First-principles data

The reaction [C6H6N]* + MoO2Cl2 → Cl* + [C6H6N]MoO2Cl at a full inhibitor layer of aniline (bound by aniline + OH* → C6H6N* + H2O; 4.9 per nm²), less one molecule per cell, on hydroxylated wurtzite ZnO(0001) (5.6 bridging OH/nm²) (1.44 nm² surface unit cell) was studied in r2SCAN+rVV10 (remark: an unconfirmed saddle; the polar slab has an unscreened field), where its net Bader charge of the reacting Zn atom at the TS equals 1.26 e, its net Bader charge of the reacting N atom at the TS equals -1.27 e, its net Bader charge of the reacting Mo atom at the TS equals 2.55 e and its net Bader charge of the reacting Cl atom at the TS equals -0.65 e.